Computed values

When a Sc vacancy in scandium carbodiimide (R-3c, No. 167) is calculated with DFT-HSE06, the ε(-/3-) − E_v is 1.76 eV and the E_c − ε(-/3-) is 2.91 eV.
When a Cd-on-Te antisite defect in Mg3CdTe4 (P-43m, No. 215) is calculated with DD-RSH-CAM (remark: further charges may be stable), the ε(0/-) − E_v is 2.73 eV and the E_c − ε(0/-) is 0.61 eV.
When Br on O's site in K2(OH)Br (P21/m) is calculated with r²SCAN with HSE06 band edges, the ε(+/0) − E_v is 3.34 eV, the E_c − ε(+/0) is 1.83 eV, the ε(0/-) − E_v is 3.74 eV and the E_c − ε(0/-) is 1.43 eV.
When N on a lattice site in lonsdaleite germanium is calculated with r²SCAN with HSE06 band edges, the ε(0/-) − E_v is 0.12 eV and the E_c − ε(0/-) is 0.27 eV.
We ran DFT-HSE06 on Zr on Y's site in Y3ONS2 (C2/m) (site 4i at 0.39 0 0.06) (remark: further charges may be stable) and found that its ε(+/0) − E_v is 3.16 eV and its E_c − ε(+/0) is 0.07 eV.
We ran DFT-HSE06 on Li on Zn's site in alpha-ZnP2O6 (C2/c) (remark: further charges may be stable) and found that its ε(0/-) − E_v is 0.79 eV and its E_c − ε(0/-) is 6.29 eV.
We ran DD-RSH-CAM on H in an interstitial position in BiInSe3 (R3m, No. 160) and found that its ε(+/0) − E_v is 1.24 eV and its E_c − ε(+/0) is 0.00 eV.
When the Al-La pair (Al_{Hf}–La_{Hf}) in monoclinic hafnia is calculated with DFT-r2SCAN (remark: the host may rearrange around Al_Hf–La_Hf(0)), the ε(0/2-) − E_v is 0.83 eV.
We ran DFT-HSE06 on Al on Hf's site next to C on O's site in HfZrO4 (Pc) (an ordered alloy) and found that its ε(3+/0) − E_v is 3.44 eV, its E_c − ε(3+/0) is 2.14 eV, its ε(0/3-) − E_v is 3.56 eV and its E_c − ε(0/3-) is 2.02 eV.
When a N-on-Ga antisite defect in chalcopyrite GaAlN2 is calculated with DFT-HSE06, the ε(2+/+) − E_v is 1.10 eV, the E_c − ε(2+/+) is 3.14 eV, the ε(+/0) − E_v is 2.08 eV, the E_c − ε(+/0) is 2.15 eV, the ε(0/-) − E_v is 2.55 eV and the E_c − ε(0/-) is 1.68 eV.
We ran DFT-HSE06 on a Si-on-Al substitution in rhombohedral aluminium fluoride and found that its ε(+/-) − E_v is 8.70 eV and its E_c − ε(+/-) is 1.82 eV.
We ran DFT-HSE06 on the W self-interstitial in Zn3WN4 (Pmn21, No. 31) and found that its ε(0/-) − E_v is 2.78 eV, its E_c − ε(0/-) is 1.06 eV, its ε(-/2-) − E_v is 3.65 eV and its E_c − ε(-/2-) is 0.19 eV.
When a Si-on-P substitution in CdAsP (I212121, No. 24) is calculated with r²SCAN with HSE06 band edges, the ε(+/-) − E_v is 0.25 eV and the E_c − ε(+/-) is 0.90 eV.
When an As vacancy in Ga27As26N (P1, No. 1) (Wyckoff position 1a (0.87, 0.5, 0.22)) is calculated with DD-RSH-CAM, the ε(3+/+) − E_v is 0.02 eV, the E_c − ε(3+/+) is 1.16 eV, the ε(+/-) − E_v is 0.73 eV and the E_c − ε(+/-) is 0.45 eV.
In the lab, GaN (P63mc) shows a defect level below the conduction band of 48 meV (for S, donor, S-implanted and annealed, uncertainty 10 meV, temperature-dependent Hall) and a defect level below the conduction band of 0.048 eV (for S, donor, ion-implanted). We ran DFT-HSE06 on a S-on-N substitution in zinc-blende gallium(III) nitride (F-43m, No. 216) and found that its ε(+/0) − E_v is 2.98 eV and its E_c − ε(+/0) is 0.03 eV.
We ran r²SCAN+rVV10 with HSE06 band edges on an Al-on-Zr substitution in Cs2Ac2ZrSe6 (C2/m, No. 12) and found that its ε(3+/2+) − E_v is 0.28 eV, its E_c − ε(3+/2+) is 2.40 eV, its ε(2+/+) − E_v is 0.49 eV, its E_c − ε(2+/+) is 2.20 eV, its ε(0/-) − E_v is 1.11 eV and its E_c − ε(0/-) is 1.57 eV.
We ran DD-RSH-CAM on a N-on-Te substitution in Cu2HfTe2Se (C2/m, No. 12) (Wyckoff 4i, at 0.42 0 0.63 in direct coordinates) and found that its ε(0/-) − E_v is 0.02 eV and its E_c − ε(0/-) is 0.97 eV.
When Se on As's site in Na3AsS3 (P213) is calculated with r²SCAN with HSE06 band edges (remark: further charges may be stable), the ε(0/-) − E_v is 1.84 eV and the E_c − ε(0/-) is 1.59 eV.
When H in an interstitial position in Ga2Si2O7 (P21/c, No. 14) is calculated with r²SCAN with HSE06 band edges, the ε(+/-) − E_v is 4.72 eV and the E_c − ε(+/-) is 1.11 eV.
We ran DFT-HSE06 on a Si-on-Sb substitution in indium antimonate (P21/c, No. 14) and found that its ε(2+/+) − E_v is 0.00 eV, its E_c − ε(2+/+) is 2.74 eV, its ε(+/0) − E_v is 0.97 eV, its E_c − ε(+/0) is 1.77 eV, its ε(0/-) − E_v is 1.06 eV and its E_c − ε(0/-) is 1.68 eV.
We ran r²SCAN with HSE06 band edges on a Cd vacancy in Mg6CdZnO8 (P4/mmm, No. 123) (remark: further charges may be stable) and found that its ε(-/2-) − E_v is 0.36 eV and its E_c − ε(-/2-) is 2.60 eV.
We ran DFT-HSE06 on a Li-on-Zn substitution in AgCuZnSiTe4 (I-4, No. 82) and found that its ε(0/-) − E_v is 0.04 eV and its E_c − ε(0/-) is 0.94 eV.
When an Ag vacancy in CaAgScS3 (P21/m, No. 11) is calculated with r²SCAN with HSE06 band edges (remark: further charges may be stable), the ε(0/-) − E_v is 0.11 eV and the E_c − ε(0/-) is 1.45 eV.
We ran DFT-HSE06 on a Zn-on-Ag antisite defect in AgZn2InTe4 (I-42m, No. 121) and found that its ε(+/0) − E_v is 1.52 eV and its E_c − ε(+/0) is 0.01 eV.